Calculated properties

compound & case & theory & remark & ΔE relative to the polar Pca2_1 phase [meV per formula unit] \\
\hline
antipolar orthorhombic Hf0.5Zr0.5O2 (space group Pbca) in which aluminum and scandium substitute for 6.25% and 6.25% of the cations, respectively, and 3.12% of the oxygen sites are left empty to compensate & zero pressure, one Hf14Zr14Al2Sc2O62 SQS & HSE06 on r²SCAN+rVV10 geometries & not checked against measurements; a more distorted form of the stress-free polar phase is lower & -6.7 \\